Simulation summary

crystal & symmetry & case & functional & result \\
\hline
ordered Sn0.125Ge0.875S0.125Se0.875 & Pm, #6 & - & rVV10 & lowest optical phonon frequency at Γ (imaginary shown as negative) 17.55 cm⁻¹ \\
ordered W0.25Mo0.75 & P2/m, #10 & - & SevenNet-l3i5 (machine-learned potential) & lowest optical phonon frequency at Γ (imaginary shown as negative) 108.8 cm⁻¹ \\
Pb3WS6 & Fm-3m, #225 & - & PET-MAD-S 1.6 (machine-learned potential) & lowest optical phonon frequency at Γ (imaginary shown as negative) -179.0 cm⁻¹ \\
TlGaSeTe & P4mm, #99 & - & MACE-MPA-0 (machine-learned potential) & lowest optical phonon frequency at Γ (imaginary shown as negative) -52.66 cm⁻¹ \\
ordered Hf0.5Zr0.5N & P4/mmm, #123 & +2% biaxial strain in the (001) plane & SevenNet-l3i5 (machine-learned potential) & lowest optical phonon frequency at Γ (imaginary shown as negative) 132.9 cm⁻¹ \\
ScGaN2 & P3m1 & +2% biaxial strain in the (11-20) plane & DFT (PBE) & lowest optical phonon frequency at Γ (imaginary shown as negative) 138.9 cm⁻¹; average high-frequency dielectric constant 6.676; directionally averaged long-wavelength refractive index 2.584 \\
delafossite AgInO2 & R-3m & -2.4% biaxial strain in the (10-10) plane & DFT (PBEsol) & lowest optical phonon frequency at Γ (imaginary shown as negative) 81.80 cm⁻¹ \\
RbLuSe2 & R-3m, #166 & +6.75% shear strain between [11-20] and [1-100] & SevenNet-0 (machine-learned potential) & lowest optical phonon frequency at Γ (imaginary shown as negative) 54.80 cm⁻¹ \\
ordered Cd0.5Zn0.5S & R3m, #160 & - & Stillinger-Weber (force field) & lowest optical phonon frequency at Γ (imaginary shown as negative) 98.46 cm⁻¹ \\
ordered GaTe0.5Se0.5 & R3m, #160 & - & DFT-LDA & lowest optical phonon frequency at Γ (imaginary shown as negative) 51.72 cm⁻¹ \\
HfW2Mo3N6 & P-3m1, #164 & - & PET-OMAD-S (machine-learned potential) & lowest optical phonon frequency at Γ (imaginary shown as negative) 77.31 cm⁻¹ \\
niobium disulfide & - & free-standing 2D crystal & DFT (PBE) & lowest optical phonon frequency at Γ (imaginary shown as negative) 211.0 cm⁻¹ \\